Within DFT (r2SCAN), potassium peroxide(110) surface [Cmce, No. 64] (film 9.6 angstroms in thickness) is found to have a surface energy per unit area of 0.4 J m⁻².
Within DFT-LDA, TaNb$_8$(100) surface [I4/mmm, No. 139] (film 9.8 angstroms in thickness) (remark: doubtful: it includes the strain energy of another functional's geometry) is found to have a surface energy per unit area of 2.8 J m⁻².
Within EAM (force field), Fe$_3$Pt$_2$Pd(001) surface [P2/m, No. 10] (film 19.6 angstroms in thickness) is found to have a surface energy per unit area of 2.6 J m⁻².
Pd$_2$B(110) surface [Pnnm, No. 58] (film 13.8 angstroms in thickness) was studied in DFT (PBEsol), where its surface energy per unit area equals 1.6 J m⁻².
Within hybrid DFT (HSE06), Ba$_2$CuO$_4$(001) surface [I4/mmm, No. 139] (film 12.8 angstroms in thickness) (remark: doubtful: it includes the strain energy of another functional's geometry) is found to have a surface energy per unit area of 0.3 J m⁻².
Within DFT (r2SCAN), CsRhSe$_2$(11-20) surface [P-3m1, No. 164] (film 9.7 angstroms in thickness) is found to have a surface energy per unit area of 0.5 J m⁻².
Within DFT (PBEsol), Zr$_6$PtPd(100) surface [I4/mmm, No. 139] (film 9.3 angstroms in thickness) is found to have a surface energy per unit area of 1.8 J m⁻².
Sc$_4$GaN$_5$(010) surface [Immm, No. 71] (film 8.9 angstroms in thickness) was studied in hybrid DFT (HSE06) (remark: doubtful: it includes the strain energy of another functional's geometry), where its surface energy per unit area equals 1.2 J m⁻².